{"compound": "monoclinic InO4V", "space_group": "C2/m", "system": "Ti atom occupying an In lattice site (site 2 of 2), 1/4 substitution", "method": "DFT-HSE06", "theoretical widest gap near the Fermi level [eV]": 2.042, "theoretical gap between filled and empty levels [eV]": 2.042, "net spin moment of the cell [μB]": 1, "largest spin moment on one atom [μB]": 0.741}
{"compound": "hexagonal Ga2S3", "system": "I atom occupying a S lattice site (site 3 of 3), 1/18 substitution", "method": "DFT-HSE06", "theoretical widest gap near the Fermi level [eV]": 2.000, "theoretical gap between filled and empty levels [eV]": 0.000, "lab value": "undoped Ga2S3 (α, monoclinic, Cc): optical gap = 3.44 eV"}
{"compound": "trigonal Ag2FeKO8V2", "space_group": "P-3", "system": "neutral K antisite on the Ag site, 42 atoms/cell", "method": "BEEF-vdW", "remark": "not the ground state", "theoretical widest gap near the Fermi level [eV]": 0.888, "theoretical gap between filled and empty levels [eV]": 0.888}
{"compound": "stillwellite-type BO5PSr", "system": "neutral H interstitial defect, 24 atoms/cell", "method": "RS-DDH", "theoretical widest gap near the Fermi level [eV]": 6.154, "theoretical gap between filled and empty levels [eV]": 6.154, "net spin moment of the cell [μB]": 1}